Calculated properties

* bare Ru(0001) slab, F atom (bonded to 3 Ru of the surface; one of 3 alike) of reacted ClF3 (split into Cl (on Ru) and 3 × F (on Ru)), surface coverage 0.99 nm⁻²: RPBE ΔSCF on r2SCAN+rVV10 geometries (remark: not checked against measurements; other products may be lower) ΔE_B(F 1s) + Φ(adsorbate-free surface), relative to the average over 3 F bonded to Cl in gaseous ClF3 -4.91 eV